With DFT (PBEsol), we obtain for RbIrS<sub>2</sub> [R3m, #160] a second-order elastic constant C<sub>13</sub> of 41.41 GPa, a second-order elastic constant C<sub>33</sub> of 103.3 GPa, a second-order elastic constant C<sub>44</sub> of 31.85 GPa, a Hill-averaged Poisson ratio of 0.274, a longitudinal sound speed in the polycrystalline material of 4.389 km/s and a polycrystalline shear wave velocity of 2.448 km/s.

Calculations on ZnZrNi2 [P4/mmm] with DFT (PBEsol) yield a second-order elastic constant C<sub>13</sub> of 147.9 GPa, a second-order elastic constant C<sub>33</sub> of 216.9 GPa, a second-order elastic constant C<sub>44</sub> of 45.39 GPa, a Drude ħω_p (rms average over x, y and z) of 4.925 eV, an intraband plasma energy for polarisation parallel to the basal plane of 5.056 eV and a bare c-axis plasma frequency ω<sub>p</sub>,c of 4.653 eV.

With HSE06 hybrid DFT, we obtain for Fr2KAsH2F4 [I4/mmm] a second-order elastic constant C<sub>13</sub> of 13.72 GPa, a second-order elastic constant C<sub>33</sub> of 39.76 GPa, a second-order elastic constant C<sub>44</sub> of 12.21 GPa, a Hill-averaged Poisson ratio of 0.268, a longitudinal sound speed in the polycrystalline material of 2.976 km/s and a polycrystalline shear wave velocity of 1.676 km/s.

With DFT (PBEsol), we obtain for InGa<sub>4</sub>Al<sub>3</sub>As<sub>8</sub> [R3m, #160] a second-order elastic constant C<sub>13</sub> of 34.66 GPa, a second-order elastic constant C<sub>33</sub> of 136.7 GPa, a second-order elastic constant C<sub>44</sub> of 33.95 GPa, a Hill-averaged Poisson ratio of 0.260, a Vickers hardness predicted by an empirical model of 5.855 GPa and a longitudinal sound speed in the polycrystalline material of 5.011 km/s.

With DFT (PBEsol), we obtain for Ni<sub>8</sub>Ga [I4/mmm, #139] a second-order elastic constant C<sub>13</sub> of 181.5 GPa, a second-order elastic constant C<sub>33</sub> of 297.5 GPa, a second-order elastic constant C<sub>44</sub> of 133.5 GPa, a maximum spin magnetic moment on a single atom of 0.427 μ_B, a Hill-averaged Poisson ratio of 0.312 and a longitudinal sound speed in the polycrystalline material of 6.085 km/s.

Calculations on InAlS3 [R3c] with r2SCAN meta-GGA yield a second-order elastic constant C<sub>13</sub> of 51.34 GPa, a second-order elastic constant C<sub>33</sub> of 147.2 GPa, a second-order elastic constant C<sub>44</sub> of 34.42 GPa, a Hill-averaged Poisson ratio of 0.303, a longitudinal sound speed in the polycrystalline material of 6.002 km/s and a polycrystalline shear wave velocity of 3.188 km/s.

With DFT (PBEsol), we obtain for Cs2AuF [R-3m] a second-order elastic constant C<sub>13</sub> of 13.81 GPa, a second-order elastic constant C<sub>33</sub> of 29.09 GPa, a second-order elastic constant C<sub>44</sub> of 11.35 GPa, a Hill-averaged Poisson ratio of 0.329, a longitudinal sound speed in the polycrystalline material of 2.039 km/s and a polycrystalline shear wave velocity of 1.029 km/s.

With DFT (PBEsol), we obtain for Ga<sub>3</sub>Al<sub>2</sub>BP<sub>6</sub> [P3m1, #156] a second-order elastic constant C<sub>13</sub> of 47.09 GPa, a second-order elastic constant C<sub>33</sub> of 200.2 GPa, a second-order elastic constant C<sub>44</sub> of 47.44 GPa, a Hill-averaged Poisson ratio of 0.259, a Vickers hardness predicted by an empirical model of 7.976 GPa and a longitudinal sound speed in the polycrystalline material of 6.928 km/s.

With r²SCAN+D3(BJ), we obtain for YHBr<sub>2</sub> [P6<sub>3</sub>/mmc, #194] a second-order elastic constant C<sub>13</sub> of 6.67 GPa, a second-order elastic constant C<sub>33</sub> of 29.31 GPa, a second-order elastic constant C<sub>44</sub> of 6.66 GPa and a Hill-averaged Poisson ratio of 0.242.

Calculations on VSi4C5 [P3m1] with DFT (PBEsol) yield a second-order elastic constant C<sub>13</sub> of 79.90 GPa, a second-order elastic constant C<sub>33</sub> of 464.4 GPa, a second-order elastic constant C<sub>44</sub> of 86.41 GPa, a maximum spin magnetic moment on a single atom of 0.309 μ_B, a Hill-averaged Poisson ratio of 0.244 and a longitudinal sound speed in the polycrystalline material of 10.55 km/s.

With DFT (PBEsol), we obtain for Ba4OSe3 [R-3m] a second-order elastic constant C<sub>13</sub> of 32.50 GPa, a second-order elastic constant C<sub>33</sub> of 69.40 GPa, a second-order elastic constant C<sub>44</sub> of 31.54 GPa, a Hill-averaged Poisson ratio of 0.338, a longitudinal sound speed in the polycrystalline material of 3.500 km/s and a polycrystalline shear wave velocity of 1.731 km/s.

With DFT (PBEsol), we obtain for PtPd<sub>2</sub>In [P4/mmm, #123] a second-order elastic constant C<sub>13</sub> of 170.7 GPa, a second-order elastic constant C<sub>33</sub> of 233.4 GPa, a second-order elastic constant C<sub>44</sub> of 88.70 GPa, a Hill-averaged Poisson ratio of 0.362, a longitudinal sound speed in the polycrystalline material of 4.413 km/s and a polycrystalline shear wave velocity of 2.053 km/s.